First-principles data

1. tetragonal ordered Ba0.75Ca0.25Se (P4/mmm): LDA volume per atom 32.1 Å^3/atom
2. Zn5Si (P-62m): PBEsol frequency of the lowest Γ-point optical mode (negative values denote imaginary frequencies) 54.94 1/cm
3. monoclinic K2HSCl (P21/m): PBEsol compression modulus 16 GPa
4. tetragonal Sc2HfCdC (P4/mmm), on the lattice of Sc2HfInC: r2SCAN electronic density of states near the Fermi level (within about 0.2 eV) 0.460 states/eV per atom